Relaxed structures from a DFT study of a Si vacancy near the interface of SiO2 on Si0.5Ge0.5(001) strained to Si

They can include metastable forms and reference structures, such as a clean host or a free molecule. Learned potentials proposed many of the starting structures, and made any amorphous part.

A periodic cell (Ge88H12O138Si177, charge -1, net moment 1 μB), relaxed in HSE06:
415
Lattice="10.8886 10.8886 0 -10.8886 10.8886 0 0.5626 0.159 30.5215" pbc="T T T"
O 2.866 8.152 0.149
O -8.03 8.161 0.151
O -2.51 2.66 0.269
O -2.523 13.559 0.275
Si 1.7 7.072 0.599
Si -6.956 9.315 0.644
Si 3.941 9.308 0.637
Si -6.479 15.041 0.632
Si 4.402 15.039 0.638
Si 1.697 17.967 0.604
Si -9.551 12.088 0.711
Si 1.323 12.101 0.709
Si -3.383 7.337 0.781
Si -1.747 9.101 0.752
Si -3.607 12.424 0.779
Si 7.29 12.417 0.773
Si -3.373 18.222 0.783
Si -1.738 19.989 0.756
Si -1.437 3.77 0.851
Si -1.447 14.667 0.859
Si 2.82 5.396 1.88
Ge -5.269 8.222 1.947
Ge 5.628 8.213 1.948
Si 2.815 16.291 1.884
Si -2.572 5.483 2.012
Ge 0.133 8.218 1.966
Si -8.078 10.854 2.04
Si 2.812 10.86 2.014
Ge 5.714 13.668 2.046
Si -2.574 16.374 2.031
Ge 0.137 19.108 1.981
Si -2.602 10.816 2.126
Si 8.294 10.812 2.128
Ge -5.181 13.67 2.058
Ge 0.129 2.611 2.163
Ge 0.118 13.512 2.17
Ge -6.682 6.773 3.323
Ge 4.215 6.761 3.32
Si 1.552 4.062 3.385
Ge -1.174 6.783 3.439
Si 1.489 9.535 3.429
Ge -6.674 12.27 3.387
Ge 4.215 12.269 3.364
Si 1.541 14.965 3.389
Si -3.873 4.144 3.468
Si -9.4 9.531 3.456
Si -4.012 9.55 3.48
Si 6.888 9.541 3.482
Si -3.879 15.032 3.483
Ge -1.172 17.675 3.453
Ge 9.642 12.148 3.561
Ge -1.262 12.156 3.563
Si 2.875 8.165 4.747
Si -2.559 2.756 4.846
Ge -5.324 5.437 4.825
Ge 0.184 5.371 4.835
Si -8.015 8.164 4.778
Si -2.595 8.186 4.791
Si -8.003 13.649 4.818
Si 2.885 13.65 4.791
Ge -5.328 16.316 4.845
Si -2.584 19.076 4.813
Ge 0.149 10.8 4.921
Ge -5.344 10.893 4.887
Ge 5.541 10.89 4.861
Si -2.571 13.646 4.867
Ge 0.185 16.273 4.858
Ge 0.148 21.687 4.948
Si -1.22 4.061 6.249
Ge -3.912 6.814 6.231
Ge 1.576 6.784 6.202
Si -6.728 9.509 6.233
Si 4.157 9.51 6.204
Ge 1.551 12.257 6.219
Ge 6.981 12.268 6.232
Si 4.196 14.983 6.218
Ge -3.911 17.7 6.239
Ge 1.57 17.679 6.247
Si -1.29 9.483 6.252
Ge -9.342 12.26 6.251
Ge -3.913 12.273 6.276
Si -6.69 14.976 6.257
Si -1.221 14.953 6.258
Si -1.283 20.369 6.292
Si -2.576 5.398 7.621
Ge 0.123 8.135 7.585
Ge -5.31 8.204 7.646
Ge 5.567 8.212 7.628
Si -8.038 10.847 7.649
Si 2.849 10.846 7.616
Ge 5.608 13.677 7.605
Si -2.574 16.289 7.636
Ge 0.145 2.74 7.679
Si 2.873 5.425 7.666
Si -2.574 10.855 7.668
Si 8.283 10.862 7.664
Ge 0.161 13.621 7.659
Ge -5.294 13.665 7.678
Si 2.885 16.286 7.669
Ge 0.137 19.041 7.661
Ge 4.216 12.272 8.949
Ge -1.238 6.763 9.028
Si 1.476 9.49 8.964
Ge -6.7 12.249 9.033
Si 6.988 14.973 9.045
Si 1.542 4.081 9.062
Ge 4.201 6.831 9.078
Si -3.926 9.535 9.061
Si 6.926 9.542 9.057
Ge -1.222 12.235 9.088
Ge 9.617 12.242 9.088
Si 1.558 14.927 9.064
Si -3.882 14.985 9.085
Ge -1.248 17.643 9.071
Ge 4.209 17.69 9.079
Si 1.51 20.405 9.051
Si -2.573 8.163 10.408
Si 2.803 8.242 10.427
Si 8.269 8.174 10.413
Ge 5.508 10.9 10.432
Si 2.913 13.574 10.437
Si 2.883 2.748 10.455
Ge 0.145 5.392 10.465
Ge 0.201 10.815 10.46
Ge -5.315 10.892 10.455
Si -2.552 13.637 10.498
Si 8.264 13.633 10.495
Ge 0.171 16.246 10.462
Ge -5.278 16.329 10.479
Ge 5.614 16.285 10.475
Si 2.849 19.091 10.466
Ge 0.134 21.727 10.476
Si -1.245 9.472 11.807
Si 9.58 9.491 11.815
Si -6.718 9.577 11.849
Si 3.823 9.876 11.785
Ge 1.942 11.867 11.838
Si -1.246 4.069 11.872
Si 4.222 4.085 11.857
Ge -3.874 6.801 11.865
Ge 1.527 6.808 11.859
Ge 6.917 6.9 11.908
Ge -9.33 12.24 11.853
Ge -3.95 12.283 11.893
Ge 6.848 12.291 11.903
Si -1.116 14.865 11.906
Si 4.233 14.92 11.856
Ge 1.548 17.652 11.865
Ge 0.164 2.726 13.247
Si 2.916 5.431 13.246
Ge -5.302 8.242 13.186
Ge 5.352 8.46 13.169
Si -2.618 10.792 13.167
Si 8.192 10.806 13.171
Ge 0.42 13.397 13.235
Si 2.937 16.271 13.248
Ge 0.06 19.009 13.201
Si -2.553 5.407 13.291
Ge 0.15 8.206 13.271
Si -8.02 10.889 13.32
Si -2.527 16.299 13.262
Ge -5.33 13.687 13.361
Ge 5.425 13.589 13.45
Si 1.644 9.604 14.504
Ge -1.198 12.092 14.494
Ge 9.588 12.14 14.489
Si 1.457 20.339 14.543
Si 1.589 4.075 14.621
Ge 4.228 6.91 14.617
Si -3.953 9.532 14.642
Ge 4.272 17.734 14.612
Ge -1.228 6.801 14.745
Si 6.833 9.585 14.659
Si 1.668 14.895 14.651
Si -3.853 15.036 14.709
Si 6.974 15.005 14.716
Ge -1.258 17.672 14.749
Ge 3.881 12.102 14.813
Ge -6.716 12.287 14.819
Si 10.922 10.723 15.845
Si 0.13 10.683 15.869
Si -2.471 13.538 15.896
Si 8.351 13.549 15.944
Si 2.772 8.207 15.987
Si 8.203 8.246 16.034
Ge 0.268 16.244 16.01
Si 2.808 19.062 15.95
Ge 0.252 5.389 16.062
Ge -5.072 5.703 16.113
Ge 5.82 5.741 16.06
Si -2.625 8.23 16.075
Ge -5.246 10.88 16.149
Si 3.004 3 16.199
Ge 5.562 10.945 16.178
Si 3.06 13.843 16.287
O 1.06 0.875 16.58
O 1.072 11.765 16.656
Si -0.822 3.619 17.201
Si -0.805 14.512 17.196
Si 4.236 4.617 17.306
Si -6.887 9.601 17.34
Si -1.424 9.741 17.341
Si 9.393 9.758 17.32
Si 1.829 17.459 17.347
Si 1.833 6.583 17.381
Si 3.989 9.6 17.388
Si -3.532 12.055 17.365
Si 7.29 12.066 17.405
Si 4.23 15.501 17.376
Si 0.785 2.016 17.695
O 2.279 2.663 17.685
Si 0.788 12.918 17.746
Ge -3.938 7.171 17.776
Ge 6.931 7.182 17.761
O 2.272 13.576 17.767
O 3.079 5.639 17.883
O -2.437 10.937 17.871
O 8.402 10.948 17.887
O 3.073 16.552 17.906
H -7.795 10.567 18.017
H 3.073 10.537 18.099
H -1.275 14.952 18.52
H -1.252 4.026 18.55
O -5.841 14.87 18.568
O 1.075 18.093 18.643
O -0.934 19.832 18.631
O 1.108 7.176 18.714
O -0.89 8.939 18.675
O -4.041 12.917 18.657
O 6.808 12.926 18.709
O 5.035 14.923 18.671
Si -5.542 8.551 18.888
Si 5.345 8.552 18.908
O 0.314 1.254 19.042
O 0.284 12.166 19.086
Si -4.549 14.293 19.333
Si -0.242 7.663 19.436
Si 6.331 14.307 19.395
O -3.332 15.367 19.416
Si -0.266 18.564 19.391
O -3.322 4.474 19.463
O -1.284 6.412 19.495
O -1.296 17.306 19.468
Si -2.876 16.919 19.637
Si -2.863 6.028 19.669
O -4.948 9.842 19.737
O 5.96 9.836 19.756
O -6.129 7.536 20.046
O 4.793 7.526 20.076
Si 0.039 1.268 20.625
Si 0.016 12.153 20.664
O -5.041 13.98 20.825
O 0.179 8.153 20.92
O 5.85 13.985 20.889
O 0.172 19.061 20.867
O -1.57 12.084 21.034
O 9.343 12.099 21.011
O 0.679 2.629 21.178
Si -5.25 10.407 21.227
Si 5.657 10.411 21.239
O -10.181 10.803 21.228
O 0.652 13.505 21.241
O -3.148 17.22 21.226
O -3.133 6.338 21.257
O 0.689 10.797 21.257
O -6.239 11.678 21.278
O 4.654 11.672 21.296
O 3.256 13.848 21.529
O -7.618 13.872 21.501
Si -6.317 7.677 21.649
Si 4.598 7.681 21.676
Si -6.162 13.237 21.705
Si 4.718 13.226 21.74
Si 0.053 20.342 21.839
O 1.611 4.984 21.911
Si 0.043 9.446 21.873
O -3.856 10.888 21.861
O 7.051 10.917 21.857
O 1.603 15.855 21.938
O 3.072 7.282 22.026
O 3.053 18.153 22.006
Si 1.8 3.365 22.062
O -5.965 9.208 22.058
O 4.958 9.211 22.083
O -1.541 9.701 22.114
O 9.362 9.72 22.094
Si -2.3 11.128 22.126
Si 8.609 11.151 22.111
Si 1.792 14.237 22.101
O -5.35 6.697 22.485
O 5.558 6.701 22.521
Si -3.86 6.121 22.689
Si -3.836 17.009 22.678
Si 2.345 6.089 22.833
Si 2.343 16.969 22.841
O -3.905 4.563 23.148
O -3.879 15.451 23.137
O -5.653 13.428 23.232
O 0.783 20.05 23.239
O 0.771 9.172 23.28
O 5.215 13.414 23.272
O 1.549 2.836 23.564
O 3.479 5.256 23.63
O -2.142 11.802 23.577
O 8.769 11.823 23.564
O 1.557 13.721 23.609
O 3.485 16.15 23.64
O 1.346 6.708 23.933
O -3.163 6.959 23.889
O 1.351 17.601 23.94
O -3.098 17.845 23.855
Si -4.668 14.39 24.081
Si 6.211 14.384 24.099
H 1.997 3.249 24.306
H 2.004 14.146 24.345
Si 0.692 18.985 24.441
Si 0.669 8.076 24.453
O -0.857 7.755 24.782
O -0.828 18.681 24.814
O -3.67 13.446 24.927
O 7.227 13.446 24.929
Si -2.79 12.093 25.014
Si 8.11 12.094 25.002
Si 3.937 5.113 25.157
Si -2.292 7.224 25.223
O -5.541 15.232 25.154
O 5.343 15.226 25.177
Si 3.936 16.003 25.17
Si -2.266 18.12 25.212
O 7.201 10.81 25.438
O -3.699 10.816 25.465
O 1.434 19.576 25.729
O 2.762 4.207 25.82
O 4.073 6.561 25.841
O 1.377 8.638 25.772
O 2.753 15.106 25.833
O 4.076 17.451 25.849
O -2.142 5.826 26.04
O -1.561 12.344 26.031
O 9.333 12.337 26.029
O -2.118 16.719 26.026
O -2.926 8.374 26.183
O 7.954 8.366 26.164
O -5.441 8.829 26.231
O 5.445 8.832 26.221
Si -4.001 9.558 26.445
Si 6.889 9.558 26.425
H -8.01 10.636 26.43
H 2.839 10.61 26.381
O 0.788 2.67 26.671
O 0.785 13.563 26.681
Si -6.328 7.659 26.933
Si 4.558 7.661 26.923
Si 2.153 9.44 26.937
Si -8.714 9.454 26.938
Si -0.708 2.231 27.15
Si 2.059 3.558 27.119
Si 2.057 14.447 27.131
Si -0.713 13.125 27.152
O -1.492 3.615 27.494
Si -1.886 5.193 27.507
O 3.257 8.396 27.548
O -1.496 14.51 27.494
Si -1.88 16.09 27.497
O -7.631 8.393 27.556
O -7.728 13.517 27.84
O 3.161 13.511 27.839
O 6.919 10.175 27.929
O 5.332 15.049 27.935
O -5.554 15.053 27.923
O -5.458 6.84 28.037
O 5.425 6.844 28.031
O -3.975 10.167 27.951
O 1.087 20.822 28.038
O 1.64 4.76 28.098
O 1.096 9.945 28.056
O 1.644 15.643 28.121
O -0.671 6.033 28.202
O -0.664 16.927 28.195
O -3.254 5.362 28.345
O -5.477 12.356 28.274
O 5.41 12.354 28.288
O -3.253 16.267 28.324
O -0.527 12.066 28.371
O 10.371 12.063 28.37
Si -6.284 13.731 28.527
Si 4.6 13.727 28.536
Si 6.052 16.345 28.611
Si -4.835 16.35 28.6
Si -4.719 11.128 29.02
Si 6.179 11.12 29.013
Si 0.607 5.525 29.068
Si 0.138 10.756 29.075
Si 11.036 10.751 29.07
Si 0.603 16.42 29.075
O -0.969 9.741 29.694
O 9.93 9.741 29.699
O 1.439 6.704 29.792
O -5.791 10.237 29.845
O 5.117 10.214 29.835
O 1.432 17.601 29.798
H -3.116 7.259 29.873
H -3.096 18.132 29.876
O -3.629 11.804 29.991
O 7.272 11.791 29.986
O 0.028 4.472 30.132
O -6.455 14.053 30.103
O 4.418 14.053 30.11
O 0.01 15.377 30.139
H 2.522 2.234 30.245
H 2.483 13.14 30.231
O -5.097 16.274 30.203
O 5.782 16.275 30.212
O -9.902 11.2 30.369
O 0.959 11.21 30.384

A periodic cell (Ge88H12O138Si177, charge -2), relaxed in HSE06:
415
Lattice="10.8886 10.8886 0 -10.8886 10.8886 0 0.5626 0.159 30.5215" pbc="T T T"
O -8.043 8.163 0.155
O 2.856 8.154 0.151
O -2.521 2.661 0.273
O -2.534 13.56 0.278
Si 1.692 7.074 0.607
Si 3.932 9.309 0.643
Si -6.489 15.042 0.64
Si 4.397 15.039 0.639
Si 1.687 17.966 0.61
Si -6.965 9.316 0.651
Si -9.564 12.097 0.716
Si 1.318 12.103 0.714
Si -3.39 7.339 0.788
Si -1.752 9.105 0.759
Si -3.617 12.424 0.786
Si 7.279 12.418 0.779
Si -3.386 18.225 0.788
Si -1.75 19.991 0.76
Si -1.448 3.772 0.859
Si -1.459 14.667 0.865
Si 2.811 5.398 1.888
Si 2.807 16.288 1.886
Si -2.581 5.484 2.021
Ge -5.279 8.218 1.956
Ge 0.126 8.219 1.976
Ge 5.616 8.215 1.958
Si -8.092 10.861 2.042
Si 2.803 10.86 2.022
Si -2.587 16.378 2.035
Ge 0.123 19.107 1.986
Si -2.612 10.817 2.134
Si 8.28 10.812 2.135
Ge -5.192 13.672 2.065
Ge 5.702 13.667 2.053
Ge 0.113 2.613 2.174
Ge 0.104 13.508 2.175
Ge 4.201 6.765 3.333
Ge 4.195 17.656 3.332
Si 1.538 4.066 3.394
Ge -1.183 6.784 3.449
Si 1.48 9.538 3.44
Ge -6.69 12.276 3.394
Ge 4.203 12.269 3.377
Si 1.53 14.962 3.393
Si -3.884 4.143 3.477
Si -9.42 9.538 3.458
Si -4.021 9.549 3.488
Si 6.872 9.545 3.493
Si -3.894 15.04 3.491
Ge -1.191 17.68 3.463
Ge 9.624 12.149 3.571
Ge -1.274 12.158 3.575
Si -8.03 8.172 4.773
Si -2.604 8.185 4.803
Si 2.863 8.17 4.764
Si 2.869 13.647 4.804
Si -8.018 13.656 4.83
Ge 5.55 16.314 4.839
Si -2.606 19.08 4.829
Si -2.579 2.752 4.861
Ge 0.175 5.375 4.851
Ge 0.138 10.802 4.934
Ge -5.359 10.896 4.888
Ge 5.525 10.889 4.88
Si -2.585 13.653 4.872
Ge -5.343 16.324 4.861
Ge 0.173 16.276 4.859
Ge 0.119 21.683 4.962
Ge -3.923 6.807 6.236
Ge 1.563 6.79 6.222
Si -6.738 9.508 6.233
Si 4.138 9.514 6.229
Ge 1.539 12.257 6.239
Si 4.182 14.97 6.239
Ge 1.555 17.695 6.239
Si -1.232 4.056 6.255
Si 4.18 4.1 6.275
Si -1.297 9.482 6.266
Si 9.564 9.49 6.32
Ge -9.357 12.254 6.251
Ge -3.931 12.278 6.274
Ge 6.96 12.268 6.257
Si -1.236 14.959 6.264
Ge -3.938 17.715 6.265
Si -2.591 5.387 7.627
Ge 0.119 8.145 7.614
Ge -5.318 8.205 7.646
Si 2.833 10.848 7.648
Ge 5.575 13.649 7.646
Si -2.59 16.298 7.642
Ge 0.126 2.723 7.682
Si 2.861 5.439 7.696
Ge 5.541 8.224 7.67
Si -8.049 10.845 7.65
Si -2.589 10.864 7.664
Si 8.223 10.851 7.716
Ge 0.146 13.631 7.668
Ge -5.307 13.67 7.682
Si 2.871 16.308 7.657
Ge 0.118 19.05 7.66
Ge -1.245 6.747 9.031
Si 1.468 9.498 9.011
Ge -6.705 12.243 9.033
Ge 4.189 12.248 9.019
Si 1.54 14.971 9.049
Si 1.53 4.058 9.057
Ge 4.167 6.859 9.134
Si -3.926 9.532 9.058
Ge -1.244 12.237 9.087
Ge 9.593 12.232 9.1
Si -3.9 14.994 9.088
Si 6.974 14.961 9.053
Ge -1.278 17.671 9.072
Ge 4.204 17.691 9.081
Si 1.498 20.406 9.052
Si 6.825 9.58 9.152
Si -2.566 8.164 10.405
Si 8.232 8.19 10.421
Si 2.876 13.632 10.426
Ge 0.115 5.339 10.457
Si 2.763 8.256 10.519
Ge -5.313 10.889 10.453
Ge 0.194 10.86 10.474
Si -8.011 13.625 10.457
Si 8.221 13.598 10.51
Si -2.563 13.651 10.493
Ge -5.287 16.335 10.491
Ge 0.15 16.279 10.451
Ge 5.613 16.289 10.479
Si 2.842 19.095 10.463
Ge 0.121 21.719 10.484
Ge 5.309 10.83 10.621
Si -1.222 9.459 11.798
Si 9.558 9.491 11.826
Si -6.716 9.573 11.844
Ge 1.907 11.975 11.844
Si -1.274 4.03 11.871
Si 4.224 4.068 11.858
Ge 1.491 6.737 11.851
Ge -3.864 6.8 11.862
Ge 6.914 6.897 11.927
Ge -9.332 12.227 11.857
Ge -3.939 12.275 11.887
Ge 6.788 12.269 11.92
Si -1.134 14.903 11.895
Si 4.232 14.931 11.86
Ge 1.541 17.662 11.864
Si 3.542 9.828 12.142
Si -2.592 10.784 13.149
Ge 0.153 2.705 13.249
Ge -5.294 8.242 13.177
Ge 5.347 8.416 13.185
Si 8.163 10.799 13.182
Ge 0.405 13.473 13.191
Si 2.94 16.289 13.245
Ge 0.051 19.01 13.204
Si -2.546 5.397 13.289
Si 2.918 5.403 13.252
Ge 0.146 8.153 13.267
Si -8.012 10.879 13.322
Si -2.527 16.31 13.256
Ge -5.319 13.672 13.359
Ge 5.427 13.617 13.479
Si 1.839 9.498 14.29
Ge -1.137 12.086 14.436
Ge 9.574 12.125 14.496
Si 1.457 20.335 14.543
Si 1.595 4.042 14.618
Ge 4.278 6.837 14.637
Si -3.929 9.525 14.622
Si 1.679 14.913 14.649
Ge 4.28 17.744 14.613
Ge -1.217 6.764 14.738
Si 6.821 9.562 14.672
Si -3.818 15.008 14.694
Si 6.982 15.018 14.713
Ge 3.874 12.115 14.761
Ge -6.691 12.265 14.823
Ge -1.256 17.669 14.76
Si 0.291 10.652 15.686
Si 10.919 10.713 15.846
Si -2.417 13.513 15.852
Si 8.35 13.549 15.948
Si -2.607 8.207 16.045
Si 2.806 8.161 15.961
Si 8.208 8.245 16.045
Ge 0.283 16.251 16.019
Si 2.816 19.069 15.953
Ge 0.276 5.366 16.063
Ge -5.062 5.713 16.116
Ge 5.866 5.681 16.078
Si 3.016 2.972 16.194
Ge -5.2 10.865 16.15
Ge 5.56 10.969 16.16
Si 3.103 13.848 16.262
O 1.065 0.862 16.577
O 1.131 11.714 16.604
Si -0.813 3.606 17.202
Si -1.304 9.707 17.201
Si -0.763 14.477 17.17
Si 4.276 4.561 17.305
Si -6.865 9.607 17.334
Si 9.396 9.753 17.333
Si -3.44 12.03 17.326
Si 1.88 6.544 17.373
Si 3.998 9.592 17.353
Si 7.291 12.057 17.404
Si 4.235 15.513 17.373
Si 1.84 17.468 17.355
Si 0.794 2.004 17.691
O 2.291 2.643 17.684
Si 0.832 12.869 17.69
O 2.306 13.542 17.737
Ge -3.921 7.188 17.766
Ge 6.941 7.165 17.762
O -2.286 10.932 17.751
O 3.131 5.602 17.877
O 8.416 10.952 17.899
O 3.085 16.566 17.92
H -7.756 10.587 18.014
H 3.064 10.494 18.084
H -1.241 14.874 18.507
H -1.227 4.016 18.556
O -0.766 8.923 18.55
O -3.932 12.874 18.645
O -5.807 14.773 18.556
O 1.166 7.108 18.728
O 6.819 12.929 18.711
O 5.044 14.93 18.668
O 1.091 18.107 18.653
O -0.93 19.833 18.653
Si 5.344 8.545 18.884
Si -5.524 8.554 18.88
O 0.333 1.239 19.043
O 0.326 12.132 19.044
Si -4.49 14.238 19.313
O -3.306 4.486 19.446
Si -0.194 7.657 19.383
Si 6.346 14.316 19.382
O -3.305 15.346 19.406
Si -0.258 18.56 19.397
O -1.269 6.435 19.466
O -1.278 17.293 19.468
Si -2.845 6.041 19.65
Si -2.859 16.903 19.628
O -4.925 9.843 19.733
O 5.963 9.828 19.739
O -6.109 7.541 20.045
O 4.783 7.529 20.062
Si 0.06 1.258 20.623
Si 0.047 12.154 20.619
O -4.98 13.919 20.81
O 0.191 8.177 20.868
O 5.873 14 20.884
O 0.173 19.047 20.882
O -1.539 12.097 21.007
O 9.366 12.1 21.017
O 0.713 2.615 21.175
O -3.104 6.335 21.248
Si -5.228 10.405 21.221
Si 5.667 10.411 21.217
O -10.167 10.791 21.232
O 0.713 10.808 21.245
O 0.683 13.515 21.183
O -3.133 17.201 21.222
O -6.24 11.66 21.282
O 4.673 11.68 21.281
O -7.579 13.886 21.461
O 3.28 13.858 21.522
Si -6.289 7.675 21.646
Si 4.601 7.686 21.66
Si -6.135 13.224 21.683
Si 4.741 13.233 21.726
Si 0.057 9.453 21.838
O -3.836 10.914 21.841
O 7.064 10.912 21.834
Si 0.06 20.335 21.843
O 1.632 4.975 21.909
O 1.624 15.865 21.912
Si 1.841 3.356 22.043
O 3.078 7.285 22.027
O 3.078 18.163 22.013
O -5.92 9.201 22.064
O 4.965 9.215 22.069
O -1.527 9.713 22.08
O 9.371 9.721 22.102
Si -2.277 11.145 22.098
Si 8.618 11.151 22.105
Si 1.806 14.245 22.066
O -5.327 6.686 22.478
O 5.564 6.703 22.501
Si -3.833 6.118 22.678
Si -3.833 17.007 22.667
Si 2.356 6.088 22.829
Si 2.356 16.973 22.828
O -3.883 15.451 23.135
O -3.879 4.564 23.153
O 0.772 9.161 23.248
O -5.649 13.426 23.217
O 0.787 20.049 23.248
O 5.234 13.416 23.262
O 1.617 2.813 23.546
O 3.49 5.262 23.632
O -2.123 11.806 23.558
O 8.759 11.825 23.56
O 1.544 13.728 23.572
O 3.489 16.146 23.634
O 1.345 6.704 23.922
O -3.135 6.963 23.876
O 1.355 17.595 23.927
O -3.105 17.843 23.852
Si -4.667 14.384 24.073
Si 6.223 14.388 24.095
H 2.045 3.243 24.29
H 1.994 14.143 24.311
Si 0.68 8.081 24.435
Si 0.692 18.973 24.439
O -0.841 7.769 24.799
O -0.829 18.663 24.805
O -3.664 13.438 24.911
O 7.229 13.449 24.937
Si -2.778 12.089 24.994
Si 8.109 12.094 25.001
Si 3.944 5.11 25.16
Si -2.28 7.228 25.22
O -5.542 15.215 25.154
O 5.347 15.229 25.168
Si 3.939 16.003 25.164
Si -2.271 18.116 25.207
O 7.201 10.812 25.443
O -3.684 10.81 25.45
O 1.411 8.659 25.737
O 1.424 19.553 25.738
O 2.76 4.214 25.822
O 4.088 6.556 25.844
O 2.756 15.111 25.832
O 4.079 17.454 25.84
O -2.133 5.828 26.035
O -1.552 12.344 26.015
O 9.337 12.336 26.022
O -2.13 16.717 26.026
O -2.926 8.371 26.18
O 7.957 8.368 26.159
O -5.438 8.831 26.227
O 5.446 8.832 26.225
Si -3.997 9.56 26.439
Si 6.89 9.558 26.428
H -8.028 10.627 26.419
H 2.852 10.621 26.409
O 0.787 2.673 26.667
O 0.787 13.565 26.672
Si -6.326 7.66 26.928
Si 4.561 7.659 26.928
Si -8.722 9.444 26.938
Si 2.158 9.441 26.933
Si -0.709 2.23 27.146
Si 2.057 3.56 27.12
Si -0.711 13.122 27.143
Si 2.057 14.45 27.128
O -1.495 3.614 27.488
Si -1.886 5.193 27.503
O 3.254 8.389 27.545
O -1.497 14.505 27.486
Si -1.885 16.085 27.496
O -7.628 8.393 27.552
O -7.73 13.516 27.836
O 3.16 13.512 27.836
O -3.979 10.176 27.943
O 6.919 10.174 27.932
O 5.333 15.045 27.93
O -5.559 15.053 27.926
O -5.459 6.838 28.032
O 5.428 6.844 28.037
O 1.078 9.927 28.039
O 1.083 20.816 28.042
O 1.637 4.756 28.105
O 1.638 15.639 28.123
O -0.671 6.031 28.201
O -0.668 16.923 28.19
O -3.255 5.364 28.337
O 5.405 12.35 28.285
O -5.485 12.356 28.281
O -3.255 16.259 28.328
O -0.526 12.06 28.358
O 10.37 12.061 28.364
Si -6.29 13.732 28.532
Si 4.6 13.725 28.534
Si -4.837 16.348 28.607
Si 6.051 16.343 28.608
Si -4.724 11.126 29.023
Si 6.174 11.118 29.017
Si 0.602 5.523 29.075
Si 11.032 10.75 29.072
Si 0.138 10.751 29.068
Si 0.597 16.416 29.077
O -0.97 9.747 29.7
O 9.923 9.744 29.701
O 1.433 6.702 29.797
O -5.792 10.228 29.846
O 5.111 10.213 29.837
O 1.426 17.599 29.799
H -3.121 7.259 29.88
H -3.113 18.138 29.88
O -3.635 11.803 29.994
O 7.265 11.793 29.988
O 0.016 4.471 30.135
O -6.466 14.057 30.105
O 4.42 14.053 30.107
O -0.002 15.376 30.14
O -5.102 16.272 30.208
O 5.78 16.273 30.208
H 2.5 2.253 30.252
H 2.484 13.156 30.252
O -9.905 11.206 30.365
O 0.978 11.212 30.36
